Simulation summary

BN in F-43m, C on B's site, net spin 1 μB at charge 0 and 0 μB at charge -1
functional: DD-r2SCAN
remark: one charge is never the lowest (negative U); such values missed their lab check
structural relaxation energy of the q = 0 state from the atomic positions of the q = -1 state: 3.38 eV
Huang–Rhys factor in charge state 0, starting from the geometry of charge state -1: 32
effective vibrational quantum ħΩ at charge 0 along the generalized coordinate Q between charge states 0 and -1: 105 meV
structural relaxation energy of the q = -1 state from the atomic positions of the q = 0 state: 1.26 eV
Huang–Rhys factor in charge state -1, starting from the geometry of charge state 0: 12
effective vibrational quantum ħΩ at charge -1 along the generalized coordinate Q between charge states 0 and -1: 104 meV

alpha-quartz GeO2, P(Ge)-Hf(Ge), charge +1, C1 symmetry, local vibrational mode: the 8th highest of 9, in a phonon gap
functional: r2SCAN
remark: its lab check passed, but had no case like this
harmonic vibrational frequency: 400 cm⁻¹